Simulation summary

* Si (Fd-3m), cleavage through a sheet of Pb on Si sites in the (111) plane, 1.95 Pb per nm² or 1 per 4 primitive cells of the plane, neutral cell, cut between atomic planes 2.36 Å apart: HSE06 on r2SCAN geometries (remark: not checked against measurements; may depend on the slab's thickness; less certain, as the guest may lift the face's reconstruction) E_seg per Pb atom (bulk → relaxed cleavage surface, negative values weaken cohesion) -1.49 eV, relative change in relaxed cleavage energy compared with the pristine crystal -15.2 %, Griffith work of fracture after relaxation (both fracture surfaces together) 2.59 J/m2